{"formula": "Na6OSe2", "sg": "P-3m1", "xc": "SCAN+rVV10", "remark": "doubtful: the cell isn't fully relaxed", "ΔE_f [eV/atom]": -1.27}
{"formula": "copper germanium telluride (Cu2GeTe3)", "sg": "Imm2", "xc": "DFT-r2SCAN", "ΔE_f [eV/atom]": -0.12, "experimental value": "Cu2GeTe3 (phase not stated): formation enthalpy -92 kJ/mol (298 K, EMF)"}
{"formula": "CaAlYZn", "sg": "P4mm", "xc": "DFT-PBEsol", "ΔE_f [eV/atom]": -0.30}
{"formula": "Sc2B3N5", "sg": "Imm2", "xc": "DFT-r2SCAN", "ΔE_f [eV/atom]": -1.17}
{"formula": "MgAgGaSe3", "sg": "Cm", "xc": "DFT-r2SCAN", "ΔE_f [eV/atom]": -0.82}
{"formula": "YCd2SbO6", "sg": "R3", "xc": "DFT (LDA)", "remark": "doubtful: it includes the strain energy of another functional's geometry", "ΔE_f [eV/atom]": -2.14}
{"formula": "Y2NiN2", "sg": "I4/mmm", "xc": "OFR2", "remark": "doubtful: it includes the strain energy of another functional's geometry", "ΔE_f [eV/atom]": -1.52}
{"formula": "Hf2Cu3Ga", "sg": "R-3m", "xc": "DFT (LDA)", "remark": "doubtful: it includes the strain energy of another functional's geometry", "ΔE_f [eV/atom]": -0.21}